Compound & Space group & Case & Method & Remark & Result & expt. \\
\hline
intermetallic Rb$_3$NiPb$_4$ & Pmmn & - & GGA-PBE & - & unit-cell edge length a 7.390 Å; b 13.95 Å; cell parameter along the c axis 6.384 Å & - \\
anti-CdI2-type dititanium monoxide & - & at 4 GPa & GGA-PBEsol & - & unit-cell edge length a 2.933 Å; cell parameter along the c axis 4.702 Å; calculated density 5.296 g/cm^3; mean NN distance 2.100 Å; shortest O nearest-neighbour distance 2.100 Å; distance from O to its farthest first-shell neighbor 2.100 Å & Ti2O (hexagonal, P-3m1) at ambient pressure: a = 2.959, c = 4.845 Å, density = 5 g/cm³ (X-ray density) \\
intermetallic Hf$_7$V & P-6m2 & biaxial ε$_∥$ = -2%, (0001) plane & GGA-PBEsol & doubtful & mean atomic volume 20 A^3/atom & - \\
KBaHfNbO$_6$ & F-43m & - & MACE-MPA-0 (machine-learned potential) & without LO-TO splitting & highest-frequency Γ mode without LO–TO splitting 800 cm^-1 & - \\
ordered Sn$_{0.25}$Ge$_{0.25}$Si$_{0.5}$O$_2$ & Cmm2 & - & r²SCAN & - & unit-cell edge length a 6.123 Å; b 6.266 Å; cell parameter along the c axis 5.755 Å; calculated density 5.647 g/cm^3; mean NN distance 1.814 Å; shortest O nearest-neighbour distance 1.767 Å & - \\
lithium silver bromide Li$_4$AgBr$_5$ & I4/mmm & at 0.5 GPa & GGA-PBE & - & harmonic mean of the directional hole effective masses 0.511 m_0 & - \\
Cd4Te3Se & P-43m & +0.5% biaxial strain in the (111) plane & bond-order (force field) & - & mean atomic volume 33 A^3/atom & - \\
Zn$_4$S$_3$O & Cm & biaxial ε$_∥$ = +1.2%, (010) plane & PET-OMAD-S (machine-learned potential) & - & energy relative to the unstrained structure 2.349 meV atom⁻¹; average in-plane stress (σ$_{xx}$ + σ$_{yy}$)/2 (tensile > 0) 1.810 GPa & - \\
PtCrO2 & C2/m & - & GGA-PBE & - & calculated density 10.27 g/cm^3; mean NN distance 1.993 Å; unit-cell edge length a 4.955 Å; b 2.961 Å; cell parameter along the c axis 6.354 Å; lattice parameter β (conventional cell) 104.4 deg & - \\
intermetallic Be$_5$Fe$_2$Al$_4$ & C2/m & biaxial ε$_∥$ = -1.2%, (001) plane & GGA-PBE & - & computed bandgap energy 0.0 eV & - \\
TBCCO-2201 (Tl$_2$Ba$_2$CuO$_6$) & I4/mmm & under uniaxial strain of +4.5% in the [110] direction, other dimensions fixed & GGA-PBE & doubtful & energy relative to the unstrained structure 11.13 meV atom⁻¹ & - \\
AlB2-type tungsten diboride & - & - & PET-OMAD-S (machine-learned potential) & - & isotropic shear modulus μ (Hill approximation) 147.1 GPa; Hill-averaged Young's modulus 380.4 GPa; second-order elastic constant C$_{11}$ 573.6 GPa; second-order elastic constant C$_{12}$ 150.2 GPa; second-order elastic constant C$_{13}$ 236.7 GPa; second-order elastic constant C$_{33}$ 384.7 GPa & - \\